First-principles data

A zinc substitutional on cadmium (ZnCd) (site 3 of 3) in CuCd6InO8 [P-42m, no. 111] (1 of 12 replaced) was studied in r2SCAN, where its density of states within about 0.4 eV of the Fermi level equals 0.133 states/eV per atom, its spin polarisation near the Fermi level equals -57.16 %, its net spin moment of the cell equals 1.067 μB and its largest spin moment on one atom equals 0.430 μB.
Sb substituting for Pb (site 2 of 4) in Pb8STe7 [P-1] (1 in 16) was studied in PBEsol, where its calculated widest gap near the Fermi level equals 0.416 eV and its calculated gap between filled and empty levels equals 0.000 eV.
Sr2PdAg [P21/m, no. 11] was studied in r2SCAN, where its shortest distance between two atoms equals 2.836 Å.
CaAl2O4 [P21/m] was studied in LDA, where its calculated widest gap near the Fermi level equals 4.889 eV and its calculated gap between filled and empty levels equals 4.889 eV.
Within HSE06, Ca3PBrCl2 [P4/mmm] is found to have a shear modulus (Hill average) of 27.53 GPa, a Young's modulus (Hill average) of 67.45 GPa, an energy of mixing from Ca3PBr3 and Ca3PCl3 in the Pm-3m structure of 4.102 meV/atom, a Poisson's ratio (Hill average) of 0.225, a longitudinal speed of sound in a polycrystal of 5.443 km/s and a transverse speed of sound in a polycrystal of 3.243 km/s.
Within PBEsol, a (100)-oriented film of CaFeC (thickness ≈ 12 Å, indices referred to the ordered cell) is found to have a work function of 3.41 eV.
Within r2SCAN, a tellurium substitutional on arsenic (TeAs) in Ga6N2P3As [P3m1, no. 156] (1 of 4 replaced) (remark: doubtful: the moment doesn't fit the electron count, so bands are partly filled on this k-mesh) is found to have a calculated gap between filled and empty levels of 0.000 eV.
Within r2SCAN+D3(BJ), the (100) surface of Cs2SnBrI3 [Immm, no. 71] (11.5 Å thick) is found to have an ionization energy of 4.64 eV.